Computed values

Compound; Symmetry; Theory; Fermi velocity (RMS average) [10⁵ m/s]; Plasma frequency for light polarized along a [eV]; Intraband plasma frequency for b-axis polarisation [eV]; Plasma frequency ωp along c [eV]
Ni17Ca5Ge8; Amm2; r²SCAN; 2.48; 3.23; 2.27; 1.50
Al2PtNi; P4/mmm; r²SCAN; 8.41; 7.29; 7.29; 6.70
Rh12Ba2Sb7; P-6; r²SCAN; 1.52; 1.35; 1.35; 1.89
ZnNi12Cr3; P4/mmm; r²SCAN; 2.22; 3.74; 3.74; 2.60
Al3Co5; Cmmm; r²SCAN; 6.79; 4.68; 4.34; 4.97
MnFe3Al4; P4/mmm; r²SCAN; 3.34; 3.08; 3.08; 2.73
Al3Co4Fe; Im-3m; r²SCAN; 3.33; 3.15; 3.15; 3.15
W8Ti; I4/mmm; r²SCAN; 8.39; 5.66; 5.66; 5.94
IrTh; Cmcm; r²SCAN; 6.96; 5.68; 4.96; 6.27
Al4NiSr; Pmma; r²SCAN; 5.29; 2.96; 3.34; 3.54
D011 nickel trialuminide; -; r²SCAN; 6.90; 4.62; 5.20; 4.71
TiRh2Cu; P4/mmm; r²SCAN; 2.79; 4.33; 4.33; 3.26
Ni3Pt4Ga; I4/mmm; r²SCAN; 3.94; 4.83; 4.83; 4.21
Al9HfTb2; P4/mmm; r²SCAN; 8.88; 5.21; 5.21; 4.85
Heusler GaNi2Sc; -; r²SCAN; 5.09; 5.39; 5.39; 5.39
Co3CaSi2; Imma; r²SCAN; 2.58; 3.34; 1.51; 1.54
Rh3LaSi2; Imma; r²SCAN; 5.42; 3.34; 2.39; 2.03
Al6PdGd2Si4; R-3m; r²SCAN; 6.70; 4.43; 4.43; 1.77
Co7Fe9; Pm-3m; r²SCAN; 9.35; 6.38; 6.38; 6.38
Co2ZrSi2; I4/mmm; r²SCAN; 4.96; 3.76; 3.76; 5.58
GaRh3Ho2; P-3m1; r²SCAN; 4.90; 2.91; 2.91; 3.11
Al7Ba2Si; P-4m2; r²SCAN; 8.04; 5.04; 5.04; 1.36